Relaxed structures from a DFT study of an S vacancy near the interface of amorphous HfO2 on monolayer MoS2

They can include metastable forms and reference structures, such as a clean host or a free molecule. Learned potentials proposed many of the starting structures, and made any amorphous part.

A periodic cell (H8Hf46Mo16O96S31, charge -2, net moment 2 μB), relaxed in HSE06+D3(BJ):
197
Lattice="12.6898 0 0 0 10.9897 0 0 0 19.6023" pbc="T T T"
S 1.205 1.417 1.52
S 4.392 1.409 1.467
S 7.597 1.42 1.49
S 2.782 4.151 1.512
S 6.011 4.156 1.487
S 1.232 6.904 1.521
S 4.385 6.901 1.535
S 7.582 6.91 1.519
S 10.759 6.907 1.53
S 2.823 9.643 1.483
S 5.987 9.648 1.516
S 12.35 9.68 1.528
S 10.762 1.434 1.589
S 9.195 4.161 1.553
S 12.336 4.157 1.553
S 9.167 9.686 1.555
Mo 2.819 0.496 2.985
Mo 5.981 0.51 2.982
Mo 4.409 3.235 2.971
Mo 7.577 3.246 3.046
Mo 5.992 5.978 3.042
Mo 1.251 8.738 3.044
Mo 4.401 8.741 3.049
Mo 9.146 0.519 3.081
Mo 12.349 0.496 3.095
Mo 1.235 3.235 3.085
Mo 10.76 3.267 3.114
Mo 2.816 5.973 3.056
Mo 9.16 6.002 3.067
Mo 12.348 5.999 3.071
Mo 7.56 8.738 3.052
Mo 10.769 8.743 3.052
S 1.306 1.396 4.592
S 7.482 1.429 4.591
S 10.73 1.413 4.643
S 2.878 4.098 4.587
S 5.957 4.105 4.563
S 9.138 4.177 4.613
S 12.362 4.186 4.624
S 1.262 6.91 4.598
S 4.411 6.897 4.575
S 7.554 6.911 4.588
S 10.747 6.919 4.59
S 9.151 9.636 4.56
S 12.37 9.63 4.579
S 2.855 9.702 4.575
S 5.95 9.715 4.58
H 9.001 10.139 6.635
H 11.412 7.446 6.779
H 8.972 3.398 7.109
O 2.511 2.058 7.254
O 12.184 7.528 7.349
O 11.921 10.691 7.288
O 12.051 2.589 7.384
H 6.303 5.44 7.409
O 9.169 10.757 7.354
Hf 10.721 1.203 7.483
O 1.599 4.77 7.632
O 6.725 6.294 7.579
O 3.647 6.615 7.672
O 5.339 3.885 7.825
O 4.31 9.802 7.837
O 8.928 2.835 7.898
O 1.91 9.785 7.973
Hf 3.101 0.523 8.309
O 5.18 1.094 8.262
Hf 1.047 2.863 8.339
Hf 3.6 4.724 8.28
O 11.017 5.019 8.344
Hf 12.665 9.297 8.39
O 7.567 8.982 8.495
Hf 6.603 2.595 8.65
Hf 0.105 5.834 8.553
Hf 3.253 8.233 8.629
Hf 5.986 10.224 8.838
O 1.297 7.521 9.071
O 7.505 0.67 9.248
O 1.074 1.124 9.306
Hf 7.212 7.055 9.264
O 10.442 0.74 9.407
O 9.112 6.429 9.438
O 10.723 8.848 9.413
Hf 9.118 10.063 9.385
O 2.971 3.22 9.606
O 7.501 4.381 9.578
Hf 9.625 4.405 9.595
O 5.307 8.086 9.575
O 0.561 4.263 9.887
O 3.729 5.536 10.182
O 3.186 0.179 10.321
O 12.215 6.551 10.447
O 0.454 9.716 10.353
O 5.976 2.531 10.525
O 11.115 3.198 10.588
O 3.07 8.293 10.749
O 5.805 10.565 10.775
Hf 10.235 7.353 10.931
O 8.469 8.536 10.855
O 8.568 2.631 11.025
O 6.503 6.215 11.086
Hf 1.194 0.523 11.187
Hf 0.888 7.953 11.171
Hf 10.322 1.559 11.299
Hf 4.632 6.981 11.283
O 8.893 10.923 11.307
Hf 7.123 1.056 11.423
O 10.28 5.347 11.37
Hf 2.983 3.994 11.466
Hf 6.871 4.148 11.561
Hf 12.218 4.676 11.624
Hf 4.06 10.197 11.857
O 1.531 5.405 11.971
O 1.826 2.294 12.104
O 11.663 8.26 12.122
O 12.067 0.767 12.177
O 4.92 4.219 12.3
O 5.235 8.6 12.487
O 2.096 10.238 12.483
Hf 8.296 9.297 12.761
O 4.584 0.622 13.049
O 6.897 2.421 13.047
O 8.226 4.673 13.036
O 9.312 7.398 12.991
O 1.548 7.879 13.023
O 3.79 6.531 13.123
O 7.163 10.871 13.177
O 9.842 1.694 13.288
O 12.348 3.592 13.361
O 9.989 9.833 13.514
O 2.817 4.027 13.69
O 12.231 6.163 13.661
Hf 1.819 6.074 13.983
Hf 11.219 0.363 14.12
Hf 1.353 2.601 14.137
Hf 11.089 7.95 14.055
O 6.064 5.957 14.178
Hf 8.577 3.016 14.287
Hf 5.053 7.737 14.326
Hf 4.678 4.478 14.449
Hf 8.097 6.288 14.398
O 7.218 8.311 14.382
Hf 1.638 9.448 14.379
Hf 5.945 0.894 14.452
O 12.294 9.597 14.514
O 1.734 0.535 14.656
O 3.592 9.095 14.831
O 4.825 2.503 15.128
O 10.046 6.185 15.134
Hf 11.61 4.79 15.175
O 12.479 1.76 15.324
O 0.978 4.565 15.319
O 10.234 3.279 15.44
O 1.371 7.538 15.367
O 7.57 1.788 15.544
O 7.857 4.54 15.505
O 3.482 5.857 15.459
O 5.743 10.303 15.662
O 10.232 0.533 15.79
O 10.006 8.704 15.866
O 2.29 2.589 16.093
O 5.277 7.805 16.342
O 12.032 6.519 16.451
O 7.894 6.941 16.47
O 5.33 4.525 16.565
Hf 7.103 8.894 16.593
O 1.683 9.675 16.626
Hf 1.32 0.718 16.7
Hf 3.936 9.512 16.84
Hf 11.268 2.081 17.023
Hf 4.266 2.454 17.09
O 11.877 4.069 17.142
Hf 10.227 7.123 17.123
O 8.122 10.517 17.128
Hf 0.873 7.724 17.249
O 3.378 0.529 17.269
Hf 1.264 3.981 17.29
Hf 7.253 5.07 17.333
Hf 10.307 10.19 17.343
O 12.118 0.124 17.379
Hf 3.846 5.991 17.445
Hf 7.779 1.538 17.525
O 1.68 5.919 17.829
O 3.091 7.913 17.766
O 5.835 1.592 17.885
O 11.668 8.471 17.912
O 0.581 2.205 17.98
O 3.289 4.003 18.008
O 7.892 3.426 18.094
O 5.686 9.392 18.122
O 9.793 1.249 18.161
O 9.204 5.665 18.212
O 9.035 8.531 18.252
O 5.709 6.057 18.489
H 9.553 4.94 18.738
H 5.872 10.134 18.704
H 5.846 6.634 19.246
H 8.932 8.457 19.204

A periodic cell (H8Hf46Mo16O96S31, charge -2), relaxed in HSE06+D3(BJ):
197
Lattice="12.6898 0 0 0 10.9897 0 0 0 19.6023" pbc="T T T"
S 1.242 1.419 1.512
S 4.429 1.41 1.454
S 7.657 1.429 1.455
S 5.965 4.122 1.53
S 2.836 4.173 1.521
S 9.207 4.168 1.538
S 12.349 4.188 1.529
S 1.274 6.935 1.533
S 7.589 6.896 1.519
S 10.782 6.919 1.526
S 6.021 9.642 1.508
S 2.86 9.718 1.524
S 9.204 9.684 1.541
S 12.39 9.696 1.532
S 10.803 1.442 1.576
S 4.408 6.925 1.553
Mo 6.061 0.53 2.923
Mo 2.845 0.643 3.024
Mo 4.312 3.154 3.033
Mo 7.604 3.224 3.032
Mo 7.593 8.736 3.04
Mo 10.801 8.756 3.047
Mo 9.183 0.526 3.063
Mo 12.382 0.516 3.096
Mo 1.245 3.264 3.059
Mo 10.781 3.28 3.097
Mo 2.846 5.991 3.075
Mo 5.997 5.977 3.053
Mo 9.179 6.003 3.061
Mo 12.374 6.019 3.065
Mo 1.283 8.774 3.055
Mo 4.442 8.774 3.06
S 5.947 4.07 4.546
S 9.18 9.644 4.548
S 7.517 1.423 4.579
S 10.754 1.429 4.633
S 1.31 1.469 4.619
S 2.842 4.102 4.624
S 9.152 4.175 4.6
S 12.374 4.204 4.609
S 1.285 6.933 4.604
S 4.439 6.924 4.592
S 7.577 6.91 4.587
S 10.767 6.928 4.582
S 12.396 9.65 4.585
S 2.888 9.777 4.566
S 6.008 9.755 4.558
H 9.001 10.136 6.634
H 11.413 7.444 6.777
H 8.967 3.395 7.112
O 2.509 2.058 7.265
O 11.916 10.691 7.292
O 12.045 2.589 7.394
H 6.297 5.439 7.41
O 12.182 7.526 7.352
O 9.165 10.753 7.355
Hf 10.715 1.202 7.486
O 1.593 4.768 7.641
O 6.72 6.291 7.581
O 3.642 6.61 7.677
O 5.332 3.881 7.83
O 4.306 9.798 7.841
O 8.923 2.832 7.9
O 1.906 9.782 7.976
Hf 3.097 0.518 8.315
O 5.175 1.09 8.267
Hf 1.041 2.86 8.349
Hf 3.594 4.72 8.289
O 11.011 5.018 8.348
Hf 12.659 9.295 8.394
O 7.562 8.978 8.499
Hf 0.099 5.832 8.559
Hf 3.248 8.229 8.633
Hf 6.598 2.592 8.654
Hf 5.982 10.22 8.842
O 1.292 7.519 9.076
O 7.5 0.666 9.251
O 1.068 1.119 9.311
Hf 7.207 7.05 9.267
O 10.436 0.738 9.409
O 9.107 6.427 9.442
O 10.719 8.846 9.416
Hf 9.113 10.06 9.388
O 2.965 3.217 9.615
O 7.496 4.378 9.582
Hf 9.62 4.403 9.599
O 5.302 8.082 9.579
O 0.553 4.26 9.893
O 3.724 5.533 10.189
O 3.181 0.176 10.327
O 0.448 9.713 10.357
O 5.97 2.528 10.529
O 12.21 6.548 10.453
O 11.108 3.195 10.594
O 3.065 8.29 10.754
O 5.8 10.562 10.779
Hf 10.229 7.35 10.935
O 8.464 8.533 10.859
O 8.562 2.627 11.029
O 6.498 6.211 11.09
Hf 1.189 0.52 11.192
Hf 0.883 7.952 11.176
Hf 10.316 1.555 11.303
Hf 4.628 6.978 11.289
O 8.888 10.919 11.31
Hf 7.117 1.052 11.428
O 10.274 5.344 11.374
Hf 2.978 3.99 11.475
Hf 6.866 4.144 11.566
Hf 12.212 4.673 11.63
Hf 4.055 10.194 11.862
O 1.525 5.4 11.977
O 1.82 2.289 12.11
O 11.657 8.258 12.127
O 12.06 0.763 12.181
O 4.915 4.214 12.307
O 5.23 8.597 12.492
O 2.091 10.232 12.487
Hf 8.29 9.293 12.765
O 8.22 4.668 13.041
O 9.307 7.394 12.995
O 1.542 7.875 13.028
O 4.579 0.617 13.055
O 6.891 2.415 13.052
O 3.785 6.528 13.128
O 7.158 10.866 13.182
O 9.836 1.69 13.292
O 12.341 3.587 13.366
O 9.983 9.829 13.518
O 2.812 4.022 13.697
O 12.224 6.159 13.664
Hf 1.813 6.07 13.989
Hf 11.212 0.359 14.124
Hf 1.347 2.597 14.143
Hf 11.083 7.946 14.06
O 6.057 5.953 14.183
Hf 8.57 3.01 14.293
Hf 5.048 7.733 14.332
Hf 8.091 6.283 14.402
O 7.213 8.307 14.386
Hf 1.632 9.443 14.384
Hf 5.94 0.888 14.459
Hf 4.673 4.473 14.455
O 12.288 9.593 14.518
O 1.728 0.53 14.661
O 3.585 9.09 14.837
O 4.819 2.498 15.134
O 10.04 6.18 15.138
Hf 11.604 4.786 15.179
O 12.473 1.756 15.329
O 0.972 4.561 15.323
O 10.228 3.275 15.444
O 1.364 7.534 15.372
O 7.849 4.535 15.509
O 3.475 5.852 15.464
O 7.564 1.783 15.551
O 5.737 10.296 15.667
O 10.227 0.528 15.794
O 9.999 8.7 15.869
O 2.283 2.584 16.099
O 5.271 7.799 16.347
O 12.026 6.515 16.455
O 7.887 6.935 16.473
O 5.322 4.52 16.569
Hf 7.099 8.888 16.6
O 1.676 9.67 16.631
Hf 1.313 0.713 16.705
Hf 3.93 9.508 16.846
Hf 11.262 2.077 17.027
Hf 4.259 2.45 17.095
O 11.87 4.064 17.145
Hf 10.22 7.118 17.126
O 8.116 10.514 17.131
O 3.371 0.524 17.275
Hf 1.256 3.977 17.293
Hf 7.245 5.066 17.338
Hf 0.865 7.72 17.254
Hf 10.299 10.186 17.347
O 12.111 0.119 17.384
Hf 3.839 5.987 17.45
Hf 7.772 1.533 17.535
O 1.672 5.915 17.835
O 3.084 7.908 17.772
O 5.827 1.589 17.892
O 11.659 8.467 17.918
O 0.575 2.201 17.986
O 3.28 3.998 18.013
O 7.887 3.423 18.098
O 5.679 9.385 18.125
O 9.787 1.244 18.165
O 9.197 5.661 18.216
O 9.019 8.525 18.25
O 5.7 6.046 18.498
H 9.545 4.939 18.745
H 5.866 10.118 18.718
H 8.915 8.453 19.202
H 5.834 6.611 19.263

A periodic cell (H8Hf46Mo16O96S31, charge -3, net moment 1 μB), relaxed in HSE06+D3(BJ):
197
Lattice="12.6898 0 0 0 10.9897 0 0 0 19.6023" pbc="T T T"
S 4.358 1.451 1.449
S 7.627 1.484 1.449
S 1.163 1.463 1.503
S 2.762 4.18 1.505
S 5.993 4.183 1.488
S 9.198 4.226 1.539
S 12.316 4.205 1.542
S 1.205 6.939 1.503
S 4.359 6.936 1.51
S 7.553 6.964 1.502
S 10.739 6.961 1.52
S 2.783 9.666 1.454
S 9.143 9.746 1.538
S 12.318 9.734 1.515
S 5.938 9.756 1.524
S 10.746 1.494 1.588
Mo 2.76 0.518 2.934
Mo 6.027 0.689 2.95
Mo 4.382 3.248 2.978
Mo 7.605 3.283 3.027
Mo 2.796 6.01 3.039
Mo 5.965 6.021 3.025
Mo 1.219 8.776 3.024
Mo 4.343 8.778 3.022
Mo 7.527 8.803 3.022
Mo 10.741 8.799 3.037
Mo 9.132 0.582 3.077
Mo 12.324 0.551 3.087
Mo 1.204 3.274 3.075
Mo 10.745 3.329 3.112
Mo 12.325 6.045 3.061
Mo 9.14 6.063 3.056
S 5.956 4.139 4.546
S 9.113 9.686 4.54
S 5.912 9.826 4.509
S 1.302 1.433 4.578
S 7.492 1.513 4.619
S 10.714 1.469 4.649
S 2.855 4.136 4.579
S 9.125 4.243 4.608
S 12.348 4.239 4.62
S 4.386 6.939 4.554
S 1.245 6.95 4.581
S 7.518 6.976 4.564
S 10.726 6.978 4.58
S 2.816 9.749 4.55
S 12.343 9.678 4.562
H 8.992 10.139 6.62
H 11.468 7.442 6.726
H 8.955 3.381 7.106
O 2.528 2.056 7.275
O 11.937 10.694 7.309
O 12.049 2.586 7.418
H 6.319 5.44 7.375
O 12.198 7.52 7.353
O 9.184 10.73 7.36
Hf 10.722 1.197 7.461
O 1.603 4.76 7.646
O 6.734 6.284 7.59
O 3.66 6.598 7.686
O 5.347 3.866 7.84
O 4.318 9.788 7.849
O 8.925 2.835 7.907
O 1.919 9.772 7.987
Hf 3.11 0.51 8.315
O 5.187 1.08 8.277
Hf 1.055 2.852 8.35
Hf 3.607 4.706 8.28
O 11.022 5.012 8.355
Hf 12.672 9.286 8.394
O 7.574 8.968 8.508
Hf 0.11 5.825 8.555
Hf 3.261 8.219 8.635
Hf 6.614 2.582 8.654
Hf 5.994 10.211 8.845
O 1.306 7.506 9.082
O 7.512 0.654 9.255
O 1.088 1.112 9.316
Hf 7.219 7.04 9.272
O 10.433 0.74 9.4
O 9.12 6.418 9.447
O 10.734 8.84 9.425
Hf 9.127 10.054 9.385
O 2.979 3.211 9.62
O 7.507 4.372 9.592
Hf 9.631 4.393 9.598
O 5.315 8.072 9.584
O 0.567 4.252 9.898
O 3.738 5.524 10.188
O 3.199 0.168 10.33
O 0.465 9.702 10.361
O 5.988 2.515 10.534
O 12.221 6.54 10.452
O 11.119 3.189 10.598
O 3.078 8.282 10.756
O 5.816 10.551 10.785
Hf 10.243 7.343 10.939
O 8.478 8.523 10.867
O 8.573 2.615 11.033
O 6.511 6.201 11.097
Hf 1.206 0.51 11.194
Hf 0.896 7.939 11.179
Hf 10.328 1.544 11.297
Hf 4.64 6.968 11.289
O 8.899 10.909 11.313
Hf 7.131 1.041 11.436
O 10.287 5.337 11.378
Hf 2.989 3.988 11.474
Hf 6.879 4.132 11.572
Hf 12.223 4.667 11.629
Hf 4.071 10.185 11.867
O 1.536 5.4 11.978
O 1.836 2.281 12.113
O 11.673 8.246 12.131
O 12.074 0.755 12.175
O 4.926 4.2 12.307
O 5.242 8.587 12.493
O 2.109 10.227 12.493
Hf 8.303 9.28 12.773
O 8.237 4.653 13.044
O 9.323 7.383 13.001
O 1.558 7.87 13.032
O 4.602 0.599 13.067
O 6.905 2.403 13.06
O 3.795 6.518 13.124
O 7.175 10.856 13.195
O 9.85 1.68 13.29
O 12.358 3.583 13.366
O 9.999 9.818 13.518
O 2.823 4.017 13.698
O 12.24 6.153 13.67
Hf 1.827 6.064 13.993
Hf 11.229 0.351 14.122
Hf 1.36 2.591 14.146
Hf 11.098 7.937 14.067
O 6.072 5.937 14.173
Hf 8.581 2.994 14.304
Hf 5.061 7.718 14.334
Hf 8.104 6.272 14.404
O 7.224 8.29 14.386
Hf 1.653 9.436 14.392
Hf 5.958 0.872 14.479
Hf 4.686 4.462 14.458
O 12.306 9.585 14.516
O 1.742 0.524 14.662
O 3.606 9.087 14.846
O 4.83 2.485 15.133
O 10.054 6.168 15.142
Hf 11.618 4.777 15.183
O 12.485 1.751 15.325
O 0.986 4.556 15.327
O 10.244 3.265 15.442
O 1.378 7.528 15.377
O 7.861 4.524 15.507
O 3.493 5.849 15.46
O 7.579 1.768 15.566
O 5.752 10.287 15.702
O 10.248 0.518 15.791
O 10.019 8.684 15.868
O 2.292 2.58 16.098
O 5.285 7.777 16.336
O 12.04 6.51 16.458
O 7.905 6.917 16.472
O 5.339 4.513 16.559
Hf 7.117 8.865 16.635
O 1.694 9.664 16.635
Hf 1.329 0.707 16.707
Hf 3.958 9.505 16.864
Hf 11.274 2.066 17.028
Hf 4.269 2.449 17.099
O 11.882 4.057 17.144
Hf 10.234 7.108 17.132
O 8.144 10.502 17.101
O 3.385 0.52 17.272
Hf 1.269 3.974 17.3
Hf 7.267 5.046 17.343
Hf 0.881 7.716 17.263
Hf 10.315 10.179 17.349
O 12.129 0.109 17.374
Hf 3.861 5.986 17.452
Hf 7.776 1.504 17.562
O 1.686 5.913 17.827
O 3.099 7.902 17.767
O 5.836 1.614 17.89
O 11.665 8.46 17.918
O 0.582 2.194 17.977
O 3.294 4.002 18.002
O 7.935 3.402 18.072
O 5.705 9.32 18.14
O 9.807 1.215 18.163
O 9.207 5.657 18.222
O 9.015 8.517 18.245
O 5.723 6.033 18.488
H 9.543 4.968 18.803
H 5.852 9.735 19.005
H 8.909 8.444 19.199
H 5.843 6.52 19.309

A periodic cell (H8Hf46Mo16O96S31, charge +1, net moment 1 μB), relaxed in HSE06+D3(BJ):
197
Lattice="12.6898 0 0 0 10.9897 0 0 0 19.6023" pbc="T T T"
S 1.288 1.319 1.535
S 7.619 1.324 1.521
S 6.011 4.115 1.522
S 9.221 4.08 1.549
S 10.816 6.831 1.53
S 7.621 6.854 1.541
S 2.862 9.622 1.531
S 12.409 9.596 1.54
S 10.814 1.344 1.572
S 4.446 1.356 1.6
S 2.894 4.111 1.553
S 12.414 4.08 1.551
S 1.302 6.844 1.552
S 4.442 6.876 1.584
S 6.06 9.619 1.55
S 9.222 9.609 1.576
Mo 2.853 0.432 3.075
Mo 6.049 0.438 3.068
Mo 9.207 0.444 3.097
Mo 12.398 0.421 3.104
Mo 1.32 3.157 3.091
Mo 4.463 3.201 3.068
Mo 7.598 3.169 3.056
Mo 10.814 3.181 3.095
Mo 2.875 5.934 3.111
Mo 6.045 5.94 3.089
Mo 9.21 5.929 3.065
Mo 12.405 5.922 3.079
Mo 1.298 8.674 3.088
Mo 4.461 8.725 3.093
Mo 7.621 8.676 3.092
Mo 10.825 8.663 3.068
S 1.317 1.335 4.621
S 7.58 1.365 4.615
S 10.792 1.352 4.63
S 2.908 4.063 4.628
S 6.03 4.077 4.602
S 9.195 4.096 4.602
S 12.413 4.097 4.618
S 1.288 6.842 4.633
S 7.636 6.844 4.619
S 10.797 6.827 4.596
S 4.47 6.876 4.629
S 2.883 9.631 4.622
S 6.032 9.639 4.631
S 9.231 9.567 4.589
S 12.402 9.565 4.61
H 9.078 10.128 6.689
H 9.05 3.423 7.143
H 11.197 7.439 7.052
O 2.469 2.025 7.178
O 11.878 10.669 7.237
O 12.071 2.579 7.298
O 12.107 7.53 7.343
O 9.143 10.827 7.342
H 6.302 5.449 7.46
O 6.729 6.316 7.541
Hf 10.73 1.212 7.568
O 1.598 4.782 7.589
O 3.625 6.646 7.621
O 5.323 3.91 7.78
O 4.295 9.82 7.802
O 8.972 2.821 7.896
O 1.89 9.797 7.926
O 5.159 1.11 8.233
Hf 3.079 0.531 8.302
Hf 1.044 2.873 8.312
Hf 3.595 4.76 8.284
O 11 5.025 8.316
Hf 12.643 9.303 8.389
O 7.554 9.012 8.47
Hf 0.092 5.836 8.552
Hf 3.237 8.251 8.616
Hf 6.576 2.61 8.66
Hf 5.965 10.242 8.837
O 1.274 7.544 9.03
O 7.487 0.697 9.241
O 1.048 1.136 9.279
Hf 7.2 7.082 9.251
O 9.096 6.445 9.424
O 10.694 8.856 9.386
Hf 9.094 10.078 9.404
O 10.477 0.717 9.451
O 2.954 3.225 9.559
O 7.488 4.383 9.551
Hf 9.613 4.423 9.596
O 5.289 8.109 9.554
O 0.544 4.27 9.855
O 3.713 5.55 10.165
O 3.159 0.182 10.303
O 0.432 9.728 10.334
O 12.204 6.561 10.434
O 5.943 2.554 10.52
O 11.101 3.205 10.572
O 3.048 8.297 10.732
O 8.449 8.556 10.839
O 5.783 10.588 10.768
Hf 10.218 7.364 10.925
O 8.548 2.654 11.03
O 6.486 6.232 11.058
Hf 1.164 0.537 11.174
Hf 0.873 7.966 11.159
Hf 10.303 1.585 11.327
Hf 4.614 6.998 11.279
O 8.871 10.945 11.307
Hf 7.099 1.079 11.425
O 10.268 5.359 11.36
Hf 2.968 3.99 11.451
Hf 6.855 4.173 11.552
Hf 12.207 4.682 11.618
O 1.522 5.403 11.949
Hf 4.037 10.217 11.851
O 1.805 2.308 12.081
O 11.644 8.277 12.108
O 12.051 0.781 12.191
O 4.903 4.25 12.287
O 5.214 8.616 12.476
O 2.07 10.253 12.467
Hf 8.28 9.319 12.755
O 4.558 0.654 13.029
O 6.871 2.446 13.041
O 8.2 4.7 13.035
O 9.29 7.418 12.98
O 1.526 7.889 13.008
O 3.776 6.549 13.123
O 7.14 10.89 13.169
O 9.823 1.71 13.303
O 12.326 3.595 13.351
O 9.972 9.849 13.517
O 12.212 6.168 13.637
O 2.804 4.031 13.671
Hf 1.801 6.081 13.965
Hf 11.075 7.963 14.039
Hf 11.203 0.373 14.129
Hf 1.339 2.609 14.126
O 6.043 5.976 14.193
Hf 8.559 3.043 14.278
Hf 5.034 7.759 14.318
Hf 5.917 0.92 14.43
Hf 4.659 4.489 14.432
Hf 8.077 6.312 14.394
O 7.199 8.34 14.379
Hf 1.62 9.462 14.363
O 12.276 9.605 14.523
O 1.718 0.548 14.654
O 3.576 9.119 14.819
O 4.814 2.528 15.137
O 10.025 6.207 15.125
Hf 11.593 4.803 15.157
O 12.468 1.774 15.338
O 0.959 4.57 15.303
O 10.212 3.298 15.447
O 1.376 7.547 15.352
O 7.545 1.815 15.53
O 7.845 4.563 15.515
O 3.456 5.847 15.458
O 5.725 10.335 15.656
O 10.212 0.556 15.806
O 9.984 8.733 15.875
O 2.285 2.601 16.094
O 5.257 7.834 16.349
O 12.018 6.542 16.418
O 7.868 6.978 16.48
O 5.308 4.537 16.6
Hf 7.077 8.939 16.555
O 1.667 9.687 16.623
Hf 1.302 0.732 16.698
Hf 3.904 9.524 16.828
Hf 11.251 2.104 17.021
Hf 4.253 2.464 17.091
O 11.862 4.09 17.144
Hf 10.212 7.136 17.102
Hf 0.855 7.734 17.223
O 8.101 10.54 17.172
O 3.357 0.544 17.295
Hf 1.247 3.993 17.27
Hf 7.218 5.103 17.321
Hf 10.293 10.202 17.337
O 12.096 0.146 17.41
Hf 3.821 5.996 17.428
Hf 7.771 1.578 17.493
O 1.66 5.928 17.841
O 3.083 7.927 17.794
O 5.824 1.581 17.925
O 11.668 8.47 17.925
O 0.577 2.227 18.003
O 3.272 4.004 18.041
O 7.82 3.463 18.145
O 5.66 9.486 18.129
O 9.763 1.31 18.184
O 9.197 5.681 18.223
O 9.052 8.541 18.276
H 5.841 10.382 18.442
O 5.681 6.136 18.524
H 9.572 4.872 18.575
H 5.841 6.992 18.928
H 8.973 8.392 19.217
